Simulation summary

With harmonic transition-state theory on RPBE//rev-vdW-DF2, we obtain for the reaction Rh(acac)(cod)* + O* → Rh(cyclo[CH2CH2CHCHCH2CHCHCH])(acac)* + OH* on Rh(111) precovered with 5.1 O per nm² (1.57 nm² cell, acac: acetylacetonate, cod: 1,5-cyclooctadiene) (remark: may be too fast, as any rise to the separated fragments isn't counted) a log10 of the forward rate coefficient in s⁻¹ per surface site at 200 °C, for unit coverages of the reactants of 1.6, a log10 of the forward rate coefficient in s⁻¹ per surface site at 300 °C, for unit coverages of the reactants of 3.5 and a log10 of the forward rate coefficient in s⁻¹ per surface site at 400 °C, for unit coverages of the reactants of 4.9.
With HSE06, we obtain for an O vacancy near the interface of HfO2/SiO2 on Si(110) (1.2 Å into the amorphous SiO2 from interface 1, the upper (110) face of Si against SiO2, at a site bonded to 2 Si) (remark: one site in one model; this method missed its lab check) a Fermi-contact term A_iso for Si-29, atom of highest spin density, q = +1 of -247.1 MHz.
With r²SCAN, we obtain for a Ga atom (bonded to 4 O; 3.58 Å from the defect) at an O vacancy with one H 4.3 Å away (charge +1; as H on metal; the missing O was bonded to 1 In and 2 Ga; the metals nearest to the vacant site are Ga at 1.9 Å, In at 2.0 Å, Ga at 2.3 Å, In at 2.9 Å and Ga at 3.5 Å) in amorphous In-Ga-O with In:Ga = 1:2 (remark: not checked against measurements; a learned potential made the glass; without the cell's charged background, about 0.2 eV higher per unit of positive charge; with the core hole its sign may differ) a Ga 1s BE shift (initial state only) vs. mean Ga BE of the defect-free film of 0.18 eV and a Ga 1s BE shift (initial state only, same atom, defective minus pristine) of 0.39 eV.
With RPBE on r2SCAN geometries, we obtain for Sb migration by the vacancy mechanism in Zr (P63/mmc) (on Zr's site, paired with a vacancy of Zr) (remark: not checked against measurements) a migration barrier within the (001) plane of 0.94 eV, an upper-bound activation energy for migration in three dimensions of 1.17 eV, a maximum saddle-point energy of the dopant-moving jumps, with the lowest dopant–vacancy pair as zero of 0.94 eV and an Eb(solute–vacancy), with Eb > 0 for attraction of 0.22 eV.
With r2SCAN+rVV10, we obtain for the reaction O-H* + Ti(OiPr)4 → O-Ti(OiPr)3* + iPrOH (first ligand exchange) on hydroxylated monoclinic ZrO2(-111), with 4.5 bridging OH per nm² (1.33 nm² cell) an ε_HOMO of the starting slab relative to the vacuum level of -6.53 eV, an E_LUMO − E_vac of the slab before reaction of -2.10 eV and a change in outward dipole moment per cell from the initial surface to the transition state of 0.58 e Å.
With r2SCAN+rVV10, we obtain for a C atom (in C5H16NSi, which has no bond to the surface; bonded to 3 H and N; one of 2 alike) of reacted SiMe3(NMe2) (turned into C5H16NSi (with H from the slab, with no bond to the surface)) on α-quartz SiO₂(101̄0) with 7.6 vicinal silanols per nm² (coverage 0.76 per nm²) (remark: other products may be lower) a d_C-H of 1.09 Å, a d_C-N of 1.48 Å and a vertical offset Δz from the highest non-H atom of the pre-adsorption surface of 2.1 Å.
With RPBE//rev-vdW-DF2, we obtain for the reaction AlH(CH3)2* → AlH(CH3)* + CH3* on Al-terminated θ-CuAl2(001) precovered with 6.8 I per nm² (1.46 nm² cell) (remark: the surface itself rearranges) an activation energy of the reverse reaction from the separately adsorbed products of 1.12 eV and a transition-state energy relative to the gas-phase reactant of 1.22 eV.
Calculations on dissociation of adsorbed SiCl₄ into adsorbed SiCl₃ and adsorbed Cl on Ni-terminated δ-Ni₂Si(100), axes ordered b < a < c, at a SiCl precoverage of 3.8 nm⁻² (1.05 nm² cell) with rev-vdW-DF2 (remark: the saddle is mainly another motion than the bond's breaking) yield a Si-Cl bond length in the transition state (breaking bond) of 2.08 Å, a rigid-slab imaginary frequency at the first-order saddle point, given as a positive number of 83 cm^-1, a total net Bader charge of the adsorbed species in the TS geometry of -0.06 e and a ZPVE correction to the forward barrier height of -0.01 eV.
With HSE06 ΔSCF on r2SCAN+rVV10 geometries, we obtain for a surface Zn atom (bonded to 3 O, and to O of the adsorbate; 1.4 Å below the adsorbate-free surface's top heavy atom) beside the adsorbed product of the step OH* + EtOH → OEt* + H2O on hydroxylated wurtzite ZnO(0001), with 5.6 bridging OH per nm² (coverage 0.92 per nm²) (remark: the slab has an unscreened polarization field; the slab's own field lowers the top's lines by roughly 0.2 eV against the substrate's; its calibration, in a metal, may not carry over; the product may have lower forms) a Zn 2p3/2 BE (vs. E_vac of the adsorbate-free surface, one-point calibration to experiment) of 1024.41 eV.
Calculations on the etch step (*Si)2(*SiI)SiI + F(g) → (*Si)2SiIF + *SiI• (F• breaking the Si-Si dimer bond) on Si(100)(2×1)-I, one I atop each dimer atom (1.18 nm² cell) with HSE06-D3(BJ)//r2SCAN+rVV10 (remark: not checked against measurements; includes the strain of a crowded layer) yield an E(product) − E(separated reactants) of -2.91 eV.
Calculations on a Ga atom (bonded to 4 O; 3.52 Å from the defect) at an O vacancy (charge +2; the missing O was bonded to 1 In and 2 Ga; nearest metals In at 2.0 Å, Ga at 2.3 Å, Ga at 2.5 Å, Ga at 3.5 Å and Ga at 3.7 Å) in non-crystalline In–Ga–Zn oxide with [In]:[Ga]:[Zn] = 2:3:1 with r²SCAN (remark: such values missed their lab check; a learned potential made the glass; includes a lasting rearrangement of the glass) yield a C_Q (e²qQ/h) of ⁷¹Ga of -8.8 MHz and an electric-field-gradient (EFG) asymmetry η of 0.67.
Calculations on the etch step (*Ge)2GeF2 + HF(g) + HF(g) → (*Ge)GeF3 + *GeH + HF(g) (HF breaking the Ge-Ge back bond, with a second HF as the proton's relay; once the site has reacted with 1 HF) on H-terminated Ge(111) (one H per surface Ge atom) (1.25 nm² cell) with r2SCAN+rVV10 (remark: this method missed its lab check on barriers; a lower path may exist) yield a ΔE‡ relative to the adsorbed reactants of 2.34 eV, a barrier height relative to the separated reactants of 1.34 eV and an activation energy of the reverse reaction starting from the adsorbed products of 1.79 eV.
Calculations on an O atom (bonded to 1 Ga and 2 Zn; 3.22 Å from the defect) at an O vacancy holding one H (charge -1; as H on metal; the missing O was bonded to 1 Ga and 3 Zn; nearest metals Zn at 1.7 Å, Zn at 1.9 Å, Ga at 2.2 Å, Zn at 2.6 Å and Ga at 3.2 Å) in amorphous Ga-Zn oxide (Ga:Zn = 1:1) with HSE06 on r2SCAN geometries (remark: such values missed their lab check; a learned potential made the glass; metals trap two of the electrons) yield an oxygen-17 quadrupolar coupling C_Q of 5.46 MHz.
Calculations on CH₃CHOH* on Ir(111) at an acac precoverage of 3.1 nm⁻² (1.61 nm² cell, acac: acetylacetonate) with rev-vdW-DF2 (remark: the layer rearranges into a higher form than its reference, and a lower one may exist; the layer has a lower arrangement that the search missed; the search may have missed a lower arrangement of the layer) yield a Bader charge on the adsorbate (net) of -0.10 e, an adsorbate-induced work function change of -0.12 eV and a highest harmonic vibrational frequency of the adsorbate of 3083 cm^-1.
Calculations on a Zn atom (bonded to 4 O; to 5 O without the defect; 3.57 Å from the defect) at an O vacancy (charge 0; the missing O was bonded to 3 In and 1 Zn; nearest metals Zn at 1.9 Å, In at 1.9 Å, In at 2.1 Å, In at 2.3 Å and Ga at 3.3 Å) in amorphous In-Ga-Zn oxide (In:Ga:Zn = 2:1:3) with LAK on r2SCAN geometries (remark: such values missed their lab check; a learned potential made the glass) yield a QCC C_Q for Zn-67 of 12.6 MHz.
With binary-encounter-Bethe (BEB) theory on G0W0 levels//ωB97X-D3(BJ), we obtain for gaseous Mo(CO)3(PF3) (name: tricarbonyl(trifluorophosphine)molybdenum) (remark: not checked against measurements) an electron-impact TICS at 70 eV of 20.7 Å², an electron-impact TICS at 100 eV of 21.1 Å², an electron-impact TICS at 200 eV of 18.0 Å², an electron-impact TICS at 500 eV of 11.2 Å² and an electron-impact TICS at 1000 eV of 6.99 Å².
Calculations on a substitutional Mg impurity at the Al site adjacent to a substitutional Mg impurity at the Al site in wurtzite AlN (charge 0, spin 1, about Cs symmetry, nucleus: Mg with 4 N at 1.97 to 2.29 Å, part of the defect, 2.02 Å from the atom with the most spin) with PBEsol on HSE06 geometries (remark: the isotropic part lacks core polarization) yield an isotropic HFCC of magnesium-25 of 3.63 MHz and an axial component b of the ²⁵Mg hyperfine tensor (A∥ = A_iso + 2b) of -0.77 MHz.
Calculations on rock salt GaN with Mg on 25% of the cation sites and W on 8.33% of the cation sites (stress-free, one quasi-random Ga32Mg12W4N48 cell) with HSE06 on r2SCAN+rVV10 geometries (remark: not checked against measurements) yield a valence band edge relative to the wurtzite VBM, with levels aligned at the anions of -0.64 eV and a conduction-band offset relative to the wurtzite phase, aligned at the anions of 0.26 eV.
Calculations on a substitutional Ga impurity at the C site in 4H-SiC (4H polytype, hexagonal (h) C site, neutral, 1 unpaired electron, 1e20 defects/cm³) with r2SCAN + T-matrix and Boltzmann transport (remark: this method missed its lab check; leaves out scattering by the defect's spin or reorientation; rough, as its electronic state depends on the k-points) yield an average phonon-defect scattering rate at 2 THz due to the mass difference only of 0.34 ns⁻¹, an average phonon-defect scattering rate at 3 THz due to the mass difference only of 2.1 ns⁻¹, an average phonon-defect scattering rate at 4 THz due to the mass difference only of 9.7 ns⁻¹, an average phonon-defect scattering rate at 6 THz due to the mass difference only of 150 ns⁻¹, an average phonon-defect scattering rate at 8 THz due to the mass difference only of 120 ns⁻¹ and an average phonon-defect scattering rate at 12 THz due to the mass difference only of 60 ns⁻¹.
Calculations on an Au substitutional in diamond (C) (charge -2, spin 1/2, about Cs symmetry, nucleus: C with 4 C at 1.52 to 1.55 Å, 5.36 Å from the atom with the most spin) with r2SCAN on HSE06 geometries (remark: in a test radical the isotropic part was over 25% off the all-electron value) yield an isotropic HFCC for ¹³C of 21.3 MHz and an anisotropic ¹³C HFC A_aniso (A∥ = A_iso + 2A_aniso) of 1.55 MHz.
Calculations on substitutional F replacing O at the monoclinic HfO₂ (101) twin boundary (charge +1, one solute atom per 0.82 nm²) with PBEsol (remark: not checked against measurements; no finite-size charge correction) yield a solute binding energy at the most stable site relative to a substitutional site in bulk HfO₂, negative if bound of -0.15 eV.
Calculations on a substitutional Y impurity at the Sn site adjacent to a Sn vacancy in alpha-SnO (P4/nmm, No. 129) (charge -1, atom: Y with 5 O at 2.18 to 2.28 Å, part of the defect) with r2SCAN ΔSCF (remark: such values missed their lab check, which had only other elements) yield an initial-state Y 3d binding-energy shift with respect to the Y_Sn defect with charge +1 of -1.00 eV.
Calculations on an O atom (neighbours Zn at 1.95 Å (which has 4 O), Zn at 1.99 Å (4 O), In at 2.14 Å (5 O), In at 2.52 Å (6 O); 3.9 Å from the defect) at an O vacancy (charge +2; the missing O was bonded to 4 In; nearest metals In at 2.3 Å, In at 2.4 Å, In at 2.5 Å, In at 2.8 Å and Zn at 3.4 Å) in amorphous In-Zn-O with In:Zn = 2:1 with r2SCAN ΔSCF (remark: not checked against measurements; a learned potential made the glass; without the cell's charged background, about 0.2 eV higher per unit of positive charge) yield an oxygen 1s core-level binding energy minus its mean value in the film without defects of 0.16 eV.
With PBEsol, we obtain for hexagonal zinc sulfide (ZnS) (P6₃mc, No. 186) (wurtzite structure, in shear on (0001) along [1-100], other stresses relaxed) a Cauchy shear stress at 1.4% shear strain of 0.40 GPa, a Cauchy shear stress at 3.5% shear strain of 1.00 GPa, a Cauchy shear stress at 7% shear strain of 1.96 GPa, a Cauchy shear stress at 10.5% shear strain of 2.86 GPa, a Cauchy shear stress at 14% shear strain of 3.67 GPa and a Cauchy shear stress at 17.5% shear strain of 4.36 GPa.
With r²SCAN, we obtain for a substitutional Mo impurity at the Ge site in rutile GeO₂ (P4₂/mnm, No. 136) (net spin 1 μB at charge +1 and 2 μB at charge 0) (remark: such energies were too low in their lab check) a vertical absorption energy for exciting an electron from the defect at charge 0 to the conduction band of 1.49 eV and a vertical emission energy for recombination of a valence band hole with the defect in charge state 0 of 1.02 eV.
Calculations on a substitutional Hf impurity at the Al site adjacent to a substitutional Mg impurity at the Al site in theta-Al₂O₃ (C2/m, No. 12) (charge +1, spin 1/2, on the Al site with 6 O at a mean 1.93 Å and the Al site with 6 O at a mean 1.93 Å, about C1 symmetry, nucleus: O with 3 Al at 1.76 to 1.89 Å, 2.93 Å from the atom with the most spin) with HSE06 (remark: HSE06, which gave the structure, may spread the hole too far) yield a ¹⁷O HFC principal value Aii (lowest in magnitude) of 0.50 MHz, an intermediate-magnitude principal value of the ¹⁷O hyperfine tensor of 0.59 MHz, a principal component of A(¹⁷O) with the largest absolute value of -19.8 MHz and a core-polarization contribution to the ¹⁷O isotropic hyperfine coupling constant of 5.43 MHz.
Calculations on the Mg-decorated Σ7(321)/[1̄11] STGB in fcc-Cu (substituting for Cu, 4.18 solute atoms per nm²) with LAK + Landauer transport (remark: the same calculation in r2SCAN missed its lab check on pure metals' clean boundaries; the solute changed the boundary's structure; may not be converged) yield a solute-induced increase in specific grain boundary resistance of -0.008 fΩ m², an AR of 0.154 fΩ m², a ⟨R⟩, average electron reflection probability of 15.0 % and a Landauer–Büttiker conductance per unit area of 0.9718 ×10¹⁵ S/m².
Calculations on an N atom (bonded to 2 C and Si) of intact adsorbed SiH3(NEt2) on Ru(0001) with a quarter monolayer of atomic oxygen adsorbed at hcp hollows in a (2×2) arrangement (coverage 0.99 per nm²) with r2SCAN ΔSCF on r2SCAN+rVV10 geometries (remark: not checked against measurements; at best metastable, as a reacted form is lower) yield an initial-state part of the N 1s shift (relative to N bonded to 2 C and Si in gaseous SiH3(NEt2), after adding the adsorbate-free surface's work function) of 1.29 eV.
Calculations on an O atom (bonded to 2 In and 1 Ga at 1.80 to 2.19 Å) in non-crystalline In–Ga–Zn oxide with [In]:[Ga]:[Zn] = 3:2:1 (defect-free, quenched sample 8) with r²SCAN (remark: such values missed their lab check; a learned potential made the glass) yield an oxygen-17 quadrupolar coupling C_Q of 4.80 MHz and an electric-field-gradient (EFG) asymmetry η of 0.49.
With HSE06, we obtain for a Ga vacancy near the interface of pseudomorphic Al0.5Ga0.5N on GaN(0001) (4.1 Å into the Al0.5Ga0.5N from interface 1, the Ga face, (0001), of GaN against Al0.5Ga0.5N, at a site bonded to 4 N, Fermi level at the VBM of GaN, against α-Ga) (remark: one site in one model; the defect moves or rebonds away from this site; not converged with the cell's size; a hybrid's energy for a metal is a doubtful reference; not checked against measurements) a ΔHf (q = +4) of 5.73 eV.
With LDA, we obtain for SrZrO₃ perovskite with 2 Nd on Sr sites and 1 strontium vacancy per 8 f.u. (lowest arrangement found, stress-free, space group Pm, pseudocubic axes a ≤ b ≤ c) (remark: not checked against measurements; includes local shifts around the defects) an average a-axis polar displacement of zirconium atoms of 0.031 Å, a site-averaged Zr polar displacement δb of 0.000 Å, an average polar displacement of Zr along c of 0.034 Å and an ionic polarization calculated from formal charges of 10.7 μC/cm2.
With harmonic transition-state theory on r2SCAN+rVV10//rev-vdW-DF2, we obtain for the reaction Mo(NH2)(PF3)2* → Mo(NH)(PF3)2* + H* on Mo/N-terminated β-Mo2N(001) (remark: the same calculation in rev-vdW-DF2 missed its lab check on barriers) a lg(k_fwd/s⁻¹) at 200 °C of 1.7, a lg(k_fwd/s⁻¹) at 300 °C of 3.9, a lg(k_fwd/s⁻¹) at 400 °C of 5.4 and a log10 of the reverse reaction rate per site in s⁻¹ at unit coverages and 300 °C of 2.7.